{"formula": "3R-NbS2", "sg": "R3m", "case": "+1% biaxial strain in the (0001) plane", "xc": "HSEsol", "density of states within about 0.2 eV of the Fermi level [states/eV per atom]": 0.772, "mean Fermi velocity [10⁵ m/s]": 2.657}
{"formula": "Ca2RuGaN", "sg": "P4/mmm", "xc": "vdW-DF3-opt1", "density of states within about 0.2 eV of the Fermi level [states/eV per atom]": 0.305}